Compound, Symmetry, System, Method, Remark, Result
AcMnOTe2, "C2/m, monoclinic", "v_O^0, 30-atom cell", DFT-r2SCAN, not the ground state, density of states within about 0.4 eV of the Fermi level 0.215 states/eV per atom; spin polarisation near the Fermi level 56.36 %; net spin moment of the cell 26.14 μB; largest spin moment on one atom 4.300 μB
La-Hf-Zn compound LaHf2Zn9, "R-3m, rhombohedral", -, HSEsol, -, density of states within about 0.4 eV of the Fermi level 0.545 states/eV per atom
Y-Co-Zn compound Y2Co2Zn, "Immm, orthorhombic", -, r2SCAN+rVV10, -, density of states within about 0.4 eV of the Fermi level 0.730 states/eV per atom
lanthanum nickel copper germanide (La2NiCuGe2), "P-6m2, hexagonal", "Lu_La, 1 in 8", SOGGA, -, density of states within about 0.4 eV of the Fermi level 0.724 states/eV per atom
yttrium gallium telluride (Y6GaTe5), "C2/m, monoclinic", "v_Te^0 (site 2 of 3), 36-atom cell", r2SCAN+SOC, -, density of states within about 0.4 eV of the Fermi level 0.454 states/eV per atom
La-Rh-Al compound La2Rh3Al, "R-3m, rhombohedral", -, LAK, -, density of states within about 0.4 eV of the Fermi level 0.402 states/eV per atom
C49 TiSi2, Cmcm, "Cd substituting for Si (12-fold site), 1 in 20", DFT-r2SCAN, -, density of states within about 0.4 eV of the Fermi level 0.279 states/eV per atom
CdCuMg2Si2TiZn2, "Amm2, orthorhombic", -, SG4, -, density of states within about 0.4 eV of the Fermi level 0.321 states/eV per atom; energy of mixing from Mg3CuZn2CdSi2 and Ti3CuZn2CdSi2 in the Amm2 structure -16.84 meV/atom
nickel germanide (Ni2Ge), "P6_3/mmc, hexagonal", -, DFT (LDA), -, density of states within about 0.4 eV of the Fermi level 0.566 states/eV per atom
Ba2GeBi5, I4mm, "neutral Bi vacancy (12-fold site), 32-atom cell", AM05, -, density of states within about 0.4 eV of the Fermi level 0.503 states/eV per atom
Sr-Ag-Ga compound Sr3Ag2Ga7, "C2/m, monoclinic", "v_Ga^0 (site 1 of 3), 36-atom cell", DFT-HSE06, -, density of states within about 0.4 eV of the Fermi level 0.352 states/eV per atom
iron cobalt boride (Fe5Co3B4), "Cm, monoclinic", "Zn_Fe (site 4 of 5), 1 in 15", DFT-HSE06, -, density of states within about 0.4 eV of the Fermi level 0.276 states/eV per atom; spin polarisation near the Fermi level -13.98 %; net spin moment of the cell 50.88 μB; largest spin moment on one atom 3.109 μB
Zr-Nb-Co compound Zr3NbCo8, "R3m, rhombohedral", -, DFT-HSE06, -, density of states within about 0.4 eV of the Fermi level 0.833 states/eV per atom
Y-Ta-Pt compound Y3TaPt12, "P4/mmm, tetragonal", "v_Pt^0 (site 2 of 5), 32-atom cell", DFT-HSE06, -, density of states within about 0.4 eV of the Fermi level 0.374 states/eV per atom
LaRh2ZnSi, P4/nmm, -, AM05, -, density of states within about 0.4 eV of the Fermi level 0.453 states/eV per atom
Ba-Al-Sn compound BaAl2Sn2, "I4/mmm, tetragonal", "v_Ba^0, 25-atom cell", vdW-DF2, -, density of states within about 0.4 eV of the Fermi level 0.412 states/eV per atom
copper silicide (Cu5Si), "P-62m, hexagonal", -, DFT-HSE06, -, density of states within about 0.4 eV of the Fermi level 0.253 states/eV per atom
copper cobalt chromium sulfide (CuCoCr4S8), "F-43m, cubic", "H_i^0, 28-atom cell", DFT-r2SCAN, -, density of states within about 0.4 eV of the Fermi level 0.269 states/eV per atom; spin polarisation near the Fermi level 82.27 %; net spin moment of the cell 27 μB; largest spin moment on one atom 2.884 μB
A15 IrNb3, -, "Co_Nb, 1 in 24", DFT-HSE06, -, density of states within about 0.4 eV of the Fermi level 0.495 states/eV per atom
Ta-Nb compound Ta3Nb13, "Amm2, orthorhombic", -, DFT-HSE06, -, density of states within about 0.4 eV of the Fermi level 1.153 states/eV per atom
hexagonal GaTe, "P6_3/mmc, hexagonal", "Cl_Ga, 1 in 16", DFT (LDA), -, density of states within about 0.4 eV of the Fermi level 0.201 states/eV per atom
zirconium cobalt selenide (Zr6CoSe2), "P31m, trigonal", -, mBEEF, -, density of states within about 0.4 eV of the Fermi level 0.664 states/eV per atom
Ag-Al compound AgAl, "P3m1, trigonal", "Au_Ag (site 3 of 3), 8.33% Au", DFT-PBEsol, -, density of states within about 0.4 eV of the Fermi level 0.287 states/eV per atom
palladium telluride (Pd7Te), "Fm-3m, cubic", "v_Pd^0 (next to 12 Pd), 32-atom cell", DFT-r2SCAN, -, density of states within about 0.4 eV of the Fermi level 1.183 states/eV per atom
Sr5BiAs2, Fmmm, "Zn substituting for As, 1 in 8", DFT-r2SCAN, -, density of states within about 0.4 eV of the Fermi level 0.379 states/eV per atom
Al2AsIn4N5, "Cm, monoclinic", "v_N^0 (next to 1 Al), 36-atom cell", DFT-PBEsol, -, density of states within about 0.4 eV of the Fermi level 0.144 states/eV per atom
Ge2Ir3SiTi3, "P-62m, hexagonal", -, DFT-r2SCAN, -, density of states within about 0.4 eV of the Fermi level 0.633 states/eV per atom
cobalt nickel silicide (CoNi4Si10), "C2/m, monoclinic", "Ge_Si (site 1 of 5), 1 in 30", DFT (LDA), -, density of states within about 0.4 eV of the Fermi level 0.240 states/eV per atom
Sr-Cu compound SrCu, "P6_3/mmc, hexagonal", "Zn_Cu (site 2 of 2), 1 in 16", DFT-PBEsol, doubtful, density of states within about 0.4 eV of the Fermi level 0.628 states/eV per atom
titanium vanadium sulfide (TiVS3), "P2_1/m, monoclinic", "Se_S (4-fold site), 1 in 18", r2SCAN+SOC, -, density of states within about 0.4 eV of the Fermi level 0.639 states/eV per atom
magnesium silicide (Mg9Si5), "P6_3/m, hexagonal", "Cu_Mg (11-fold site), 1 in 18", DFT-PBEsol, -, density of states within about 0.4 eV of the Fermi level 0.195 states/eV per atom
Pt-In compound Pt2In3, "P-3m1, trigonal", -, DFT-HSE06, -, density of states within about 0.4 eV of the Fermi level 0.192 states/eV per atom